{"compound": "rearranged model of F-containing a-Al₂O₃ with O replaced at an areal density of 0.9 nm⁻² by 2 F per O", "system": "reaction O(surface) + F2(g) → 2 F(surface) + 1/2 O2(g), surface unit cell of 1.11 nm²", "method": "RPBE//r2SCAN+rVV10", "remark": "not checked against measurements; one patch of a glass that a learned potential made", "mean energy of reaction for building up this coverage from zero [eV]": -4.27}
{"compound": "initially clean Cu(110) after adsorption of 8.4 I atoms per nm²", "system": "reaction I(g) → I(surface), surface unit cell of 0.72 nm²", "method": "rev-vdW-DF2//r2SCAN+rVV10", "remark": "r2SCAN+rVV10 missed its lab check; a rebuilt layer, which a real surface needn't reach", "mean energy of reaction for building up this coverage from zero [eV]": -2.57}